First-principles data

gaseous MoF2Cl3⁻, triplet, anion of: trichlorodifluoromolybdenum
functional: B2GP-PLYP-D3(BJ)//ωB97X-D3(BJ)
remark: the singlet is spin-contaminated, so the true gap is probably about twice this
electronic energy of the singlet relative to the triplet: 0.35 eV

Cu2O(100) with 5.6 bridging OH per nm² (a model of copper's native oxide), MoCl5 adsorbed on a full inhibitor layer of butylphosphonic acid (bound by BuPO3H2 + OH* → PC4H10O3* + H2O; 5.6 per nm²), less one molecule per cell,, 1.43 nm² cell
functional: HSE06-D3(BJ)//r2SCAN+rVV10
remark: not checked against measurements; its electronic state is in doubt; the adsorbed precursor is ionized, so this holds only at about one per cell; the reference layer relaxed to a lower form
molecular adsorption energy (negative if bound): -0.95 eV

β-Si$_3$N$_4$ (0001) surface without adsorbates, O atom (bonded to H and C) of intact adsorbed acetic acid, adsorption density 0.67 nm⁻²
functional: r2SCAN on r2SCAN+rVV10 geometries
remark: the surface is metastable, as it has a lower form; at best metastable, as a reacted form is lower
Bader charge of O (ground state): -1.20 e
Bader charge of O (with the core hole, counting its charge): -0.91 e
adsorbate's gain of Bader electrons with the core hole (which overstates the charge transfer): 0.29

rupture of the Si–N linkage of SiF3–NHSi(OH)3 (a molecular model of silicon nitride) by HF and H3O⁺ acting together in water, extra explicit H2O: 3, etchant: 1 mol/L, preassociated, mechanism: associative
functional: LC-ωPBE-D3(BJ)/SMD//B3LYP-D4
remark: this method missed its lab check; ωB97M-V's Si-N barriers are far below those from measured etch rates
Gibbs energy barrier at 25 °C (largest rise from the reactants or any minimum reached first): 42.5 kJ/mol
log10 of the Eyring rate per bond in s⁻¹ (25 °C, 1 mol/L of preassociated etchant): 5.3

an O vacancy with added N near the interface of orthorhombic Hf0.5Zr0.5O2(100) on amorphous SiO2, 0.7 Å into the orthorhombic Hf0.5Zr0.5O2 from interface 1
functional: hybrid DFT (HSE06)
remark: one site in one model; includes a wider rearrangement of the stack; this method missed its lab check
transition level above valence band of orthorhombic Hf0.5Zr0.5O2 (+3/+1): 2.45 eV
transition level above valence band of orthorhombic Hf0.5Zr0.5O2 (+1/-1): 2.87 eV

ZnF$_2$ surface with (110) orientation, ligand transfer F* + SiCl4 → Cl* + SiFCl3, which hands Cl to a top Zn atom (originally bonded to 5 F), simulation cell with a 1.65 nm² cross-section parallel to the surface
functional: r2SCAN+rVV10
zero-point correction to the activation barrier (from the adsorbed state): -0.02 eV
zero-point correction to the transition-state energy (relative to the separated reactants): 0.00 eV
zero-point correction to the adsorption energy before reaction: 0.02 eV
zero-point correction to the reaction energy (from the separated reactants to the separated products): 0.01 eV

gaseous Ni(NH2NH)(tmeda)Cl, tmeda: tetramethylethylenediamine
functional: r2SCAN-D4//ωB97X-D3(BJ)
remark: a ground state's spin is unsure
energy of the singlet relative to the triplet: -5.3 kJ/mol

gaseous MoBr2(CO)3⁺, doublet, cation of: dibromotricarbonylmolybdenum
functional: ωB97X-D3(BJ)
Mo-Br distance (center to ligand): 2.353 Å
shortest Mo-C distance (center to ligand): 2.090 Å
longest Mo-C distance (center to ligand): 2.141 Å
Br-Mo-Br angle: 136 degrees
smallest Br-Mo-C angle: 89 degrees
largest Br-Mo-C angle: 112 degrees

clean TiN(100) surface, reaction RuCp2 → C10H9Ru* + H* (by C-H scission, with the H going to the surface's N; RuCp2 = bis(cyclopentadienyl)ruthenium) at a full inhibitor layer of 3-hexyne (bound by hexyne → C6H9* + ½ H2; 2.8 per nm²), cell footprint 1.78 nm²
functional: r2SCAN+rVV10
remark: not checked against measurements; a spectator ligand has slipped on or left its metal; an unconfirmed saddle; its electronic state is in doubt
activation barrier (from the adsorbed state): 3.31 eV

the aqueous cleavage of the Ge-O bond of GeF3-OSiH3 (a cluster model of SiGe's oxide) by HCl, 3 further explicit waters, etchant at 1 mol/L, its parts already together, associative path
functional: PBE0-D3(BJ)/SMD//B3LYP-D4
remark: this method missed its lab check; no saddle was found, so a constrained structure stands in for it; in ωB97M-V/SMD it lies below a neighboring minimum, so is no barrier from that side
Gibbs energy of the first transition state relative to the separated reactants (Ge-Cl forms, 25 °C): 28.6 kJ/mol

diamond cubic elemental silicon, Y$_{\mathrm{Si}}$ center, most favourable atomic arrangement for each defect charge
functional: HSEsol
relaxation volume (charge -1, Fermi level at the valence band top): 8.1 Å³
relaxation volume (charge -1, Fermi level at the conduction band bottom): 10.8 Å³
slope of the formation energy with tensile biaxial strain in the (001) plane (charge -1, Fermi level at the valence band top): -63 meV/%
slope of the formation energy with tensile strain under uniaxial stress along [110] (charge -1, Fermi level at the valence band top, minimum over orientations): -36 meV/%
slope of the formation energy with tensile strain under uniaxial stress along [110] (charge -1, Fermi level at the valence band top, maximum over orientations): -22 meV/%

Ag + Ba system (two neutral atoms in free space), lowest electronic state found, head-on collision, vs. center-of-mass energy
functional: scalar-relativistic PBE0
remark: not checked against measurements
distance of closest approach (at 1000 eV): 0.729 Å
distance of closest approach (at 3000 eV): 0.527 Å

180° domain boundary on (10$\bar{1}$0) in wurtzite BeO, IDB* boundary on {10-10}, -2% equibiaxial strain ⊥ c
functional: DFT-PBEsol
remark: not checked against measurements
wall energy: 244.1 mJ/m²
barrier for the whole wall to move one step: 558.6 mJ/m²
change in polarization across the wall: 260.5 μC/cm²

wurtzite AlN with Ca on 16.7% of the cation sites and Ti on 16.7% of the cation sites, (0001) film at -3% biaxial strain, one quasi-random Al32Ca8Ti8N48 cell
functional: DFT (LDA)
remark: the same calculation in r2SCAN+rVV10 missed its lab check
electromechanical coupling kt²: 3.7 %

gaseous RuCl2(CO), name: carbonyldichlororuthenium
functional: r2SCAN-D4//ωB97X-D3(BJ)
remark: not checked against measurements
vertical ionization energy: 9.20 eV
vertical electron affinity: 2.91 eV
adiabatic electron affinity: 3.12 eV
anion vertical detachment energy: 3.17 eV

4H-carborundum (P6$_3$mc), Cu$_{\mathrm{Si}}$ center, 4H polytype, charge 0, spin 3/2, on the hexagonal site of Si, about C3v symmetry, nucleus: C with 4 Si at 1.88 to 1.89 Å, 4.76 Å from the atom with the most spin, mean of 6 alike
functional: r2SCAN on HSE06 geometries
remark: in a test radical the isotropic part was over 25% off the all-electron value
isotropic ¹³C hyperfine coupling a: 4.52 MHz
axial ¹³C hyperfine coupling b (A∥ = a + 2b): 1.67 MHz